With HSE06 on r2SCAN geometries, we obtain for an O atom (bonded to 4 In; 3.85 Å from the defect) at interstitial H (charge +1; as a hydroxyl; nearest metals Ga at 2.4 Å, In at 2.6 Å, Ga at 2.7 Å, Ga at 3.1 Å and Ga at 3.2 Å) in a-In–Ga–Zn–O with cation ratio In:Ga:Zn = 3:2:1 (remark: such values missed their lab check; a learned potential made the glass; includes a lasting rearrangement of the glass) a ¹⁷O quadrupolar coupling constant C_Q of 2.04 MHz.
With HSE06 on r2SCAN geometries, we obtain for an O atom (bonded to 3 Ga; 3.09 Å from the defect) at interstitial H (charge +1; as a hydroxyl; nearest metals Ga at 2.4 Å, Ga at 2.5 Å, Ga at 2.9 Å, Ga at 3.1 Å and Zn at 3.3 Å) in amorphous Ga-Zn oxide (Ga:Zn = 5:1) (remark: such values missed their lab check; a learned potential made the glass) a ¹⁷O quadrupolar coupling constant C_Q of 6.42 MHz.
With HSE06 on r2SCAN geometries, we obtain for an O atom (bonded to 2 Ga and 1 Zn; 3.91 Å from the defect) at interstitial H (charge +1; as a hydroxyl; nearest metals Ga at 2.3 Å, Ga at 2.4 Å, Ga at 2.7 Å, Ga at 3.0 Å and Ga at 3.0 Å) in a-In–Ga–Zn–O with cation ratio In:Ga:Zn = 1:4:1 (remark: such values missed their lab check; a learned potential made the glass) a ¹⁷O quadrupolar coupling constant C_Q of 4.55 MHz.
Calculations on an O atom (bonded to 2 Ga and 1 Zn; 2.90 Å from the defect) at an O vacancy holding one H (charge +1; as H on metal; the missing O was bonded to 3 Ga; nearest metals Ga at 1.6 Å, Ga at 2.2 Å, Ga at 2.7 Å, Zn at 3.2 Å and Ga at 3.5 Å) in amorphous Ga-Zn oxide (Ga:Zn = 2:1) with r²SCAN (remark: such values missed their lab check; a learned potential made the glass) yield a ¹⁷O quadrupolar coupling constant C_Q of 4.42 MHz and a quadrupole asymmetry parameter η of 0.19.
Calculations on an O atom (bonded to 2 In and 2 Ga; 2.23 Å from the defect) at an O vacancy holding one H (charge -1; as H on metal; the missing O was bonded to 1 In and 3 Ga; nearest metals Ga at 1.4 Å, Ga at 2.0 Å, Ga at 2.3 Å, In at 3.1 Å and Ga at 3.3 Å) in amorphous InGaO_x (In/Ga = 1/2) with LAK on r2SCAN geometries (remark: such values missed their lab check; a learned potential made the glass; metals trap two of the electrons, and in HSE06 such forms are almost never as stable as charge +1) yield a ¹⁷O quadrupolar coupling constant C_Q of 2.99 MHz.
Calculations on an O atom (neighbours In at 2.02 Å (which has 5 O), In at 2.11 Å (6 O), In at 2.12 Å (6 O); 2.58 Å from the defect) at interstitial H (charge -1; as H on metal; nearest metals In at 1.8 Å, In at 2.1 Å, In at 2.4 Å, Zn at 3.0 Å and Zn at 3.1 Å) in amorphous In-Zn oxide (In:Zn = 2:1) with LAK on r2SCAN geometries (remark: such values missed their lab check; a learned potential made the glass; usually not the lowest form at this charge) yield a ¹⁷O quadrupolar coupling constant C_Q of 4.13 MHz and a quadrupole asymmetry parameter η of 0.41.